the gas-phase dissociation TaEtCl4 → TaEtCl3 + Cl by CCSD(T)//ωB97X-D3(BJ) (remark: not checked against measurements) => bond strength (BDE, 0 K) 3.86 eV
hexagonal La2O3 (P-3m1), Cr on La's site, net spin 3 μB at charge 0 and 4 μB at charge -1 by r2SCAN (remark: the carrier changes its orbital on the way; one vibration describes it poorly; the host also self-traps holes; from an extrapolated curve; such barriers missed their lab check, and real ones can be far lower) => height of the crossing point above the initial-state minimum in the configuration coordinate diagram, hole capture at q = -1 0.55 eV
hydroxylated rutile SnO2(110), with 4.7 terminal OH and 4.7 bridging OH per nm², ordered monolayer of the aminosilane C8H21NSi (O-H* + R-SiMe2(NMe2) → O-SiMe2R* + HNMe2, R = butyl), 2.33 × 10¹⁴ molecules/cm², 1 per cell by BEEF-vdW on rev-vdW-DF2 geometries (remark: not checked against measurements; sensitive to the slab's thickness) => SAM formation energy per molecule vs the unfunctionalized surface and gas-phase precursor (negative if exothermic) -0.85 eV
HfZrO4 (Pc), Y on Zr's site next to interstitial H, net spin 1 μB at charge -1 and 0 μB at charge -2, in a metastable form at charge -1 by HSE06 (remark: one charge is never the lowest (negative U)) => (-1/-2) defect level above the top of the valence band 2.41 eV, (-1/-2) defect level below the bottom of the conduction band 3.21 eV